Calculated properties

Pt7Cu (Fm-3m) was studied in DFT-PBEsol, where its heat of formation equals -0.07 eV atom⁻¹. SrVZnF6 (P312) was studied in WC, where its heat of formation equals -2.98 eV atom⁻¹. Pd6Ge2Si (P-62m) was studied in DFT-r2SCAN (remark: doubtful: it includes the strain energy of another functional's geometry), where its heat of formation equals -0.60 eV atom⁻¹. Mo6SnPt (Pm-3) was studied in rSCAN (remark: doubtful: it includes the strain energy of another functional's geometry), where its heat of formation equals -0.04 eV atom⁻¹. Within DFT (LDA), MgHfN2 (I41/amd) (remark: doubtful: it includes the strain energy of another functional's geometry) is found to have a heat of formation of -1.78 eV atom⁻¹. Hf2RhGa (P4/mmm) was studied in PET-OMAD-S (machine-learned potential), where its heat of formation equals -0.59 eV atom⁻¹. Within r²SCAN+D3(BJ), PtSn2S5Se (P3m1) is found to have a heat of formation of -0.55 eV atom⁻¹. SiO2 (I-4) was studied in DFT-PBEsol, where its heat of formation equals -2.85 eV atom⁻¹. Experiment gives SiO2 (alpha quartz, P3121) a formation enthalpy of -910.94 kJ/mol. Lu2ScInO (P4/mmm) was studied in MACE-MPA-0 (machine-learned potential), where its heat of formation equals -1.46 eV atom⁻¹. Within DFT-HSE06, Rh5Au (P4/mmm) is found to have a heat of formation of 0.09 eV atom⁻¹. Ta2CrMn2Co (C2/m) was studied in DFT-r2SCAN, where its heat of formation equals 0.01 eV atom⁻¹. AgHI2 (I4/mcm) was studied in SevenNet-0 (machine-learned potential), where its heat of formation equals 0.00 eV atom⁻¹. Within DFT-r2SCAN, Na2Te5 (C2/m) is found to have a heat of formation of -0.47 eV atom⁻¹. SrNiF6 (R-3) was studied in DFT-PBEsol, where its heat of formation equals -2.42 eV atom⁻¹. Au2CdGeSeSTe2 (Cm) was studied in rev-vdW-DF2, where its heat of formation equals -0.15 eV atom⁻¹. Within HSE06+D3(BJ), AlB2N2P (P3m1) is found to have a heat of formation of -0.57 eV atom⁻¹.